Compound, Space group, System, Functional, Result
Pb2Cd2SnSe5(11-20) slab, "R-3m, rhombohedral", film thickness 6.3 Å, PBEsol, E_vac − EF 4.36 eV
Ag2ZnAsSe3S, P1, -, r2SCAN, formation energy from the elements -0.23 eV/atom